DFT results

Sr3Zn3Al2 (Cmcm) was studied in r²SCAN, where its mean atomic volume equals 26.0 A^3/atom.
Y4RhSn (C2/c) was studied in r²SCAN, where its mean atomic volume equals 27.8 A^3/atom.